compound; symmetry; functional; result
orthorhombic BiLaF6; Amm2, no. 38; r²SCAN; "effective hole mass parallel to a 1.2 m_0; hole effective mass along b 4.2 m_0; mh* along c 5.2 m_0"
tetragonal BaCs2I2Cl2; I4/mmm, no. 139; r²SCAN+rVV10; "hole eff. mass (ab plane) 4.0 m_0; mh* along c 8.5 m_0"
triclinic C16H13N3; P-1, no. 2; r²SCAN+rVV10; "hole effective mass mh* at 18° from the (001) normal 14 m_0; hole mass 12° off [1−10] 31 m_0"
orthorhombic SrBa2As4; Fdd2, no. 43; r²SCAN+rVV10; "effective hole mass parallel to a 1.2 m_0; mh* along c 1.8 m_0; hole effective mass along b 1.9 m_0"